Calculated properties

When MoIrSi (space group Pnma) is calculated with DFT-r2SCAN, the magnetic moment per atom is 0.00 μB/atom.